Calculated properties

formula  symmetry  theory  remark  energy of mixing ΔE$_{mix}$ (reference states: Cu$_{4}$In$_{3}$Sn and Ag$_{4}$In$_{3}$Sn, both in space group Pmm2) [meV per atom]
Cu$_{2}$Ag$_{2}$In$_{3}$Sn  Pmm2  r2SCAN  doubtful: it includes the strain energy of another functional's geometry  31.66